Formula  Case  Functional  Remark  Indium-115 quadrupolar coupling C_Q [MHz]
amorphous phase of In-Ga-Zn-O with 5:1:3 cation stoichiometry  In atom (bonded to 6 O; to 5 O without the defect; 3.71 Å from the defect) at interstitial H (charge -1; as a hydroxyl; nearest metals In at 2.5 Å, In at 2.6 Å, In at 2.6 Å, In at 2.7 Å and Zn at 3.4 Å)  LAK on r2SCAN geometries  such values missed their lab check, which had only other elements; a learned potential made the glass; it may ionize in a larger cell; metals trap two of the electrons, and in HSE06 such forms are almost never as stable as charge +1; includes a lasting rearrangement of the glass  -200